First-principles data

The band of the Si-O stretch of OH bonded to Si (mixed with the motion of the slab's own bonds; bend of OH bonded to Si; one mode per cell) at the reacting site after the step O-H* + O-SiCl3* → (O)2SiCl2* + HCl (earlier: SiCl4 binds at O-H and loses Cl as HCl) on amorphous SiO2 with 4.1 OH per nm² (1.5 nm² cell) was studied in PBEsol (remark: one small patch, and a learned potential made the glass; the product may have lower forms), where its average length of the stretching bonds equals 1.608 angstrom.

The band of the N-C stretch of CH2 bonded to C and N (mixed with the rock of CH3 bonded to C; C-C stretch of CH3 bonded to C; the lower in wavenumber of 2 such; one mode per cell) at the reacting site after the step Si-H* + Hf(NEtMe)4 → Si-Hf(NEtMe)3* + HNEtMe on H/Si(100)-(2×1) at 1 ML coverage (one H on each dimerized Si) (1.2 nm² cell) was studied in rev-vdW-DF2 (remark: the product may have lower forms), where its average length of the stretching bonds equals 1.461 angstrom.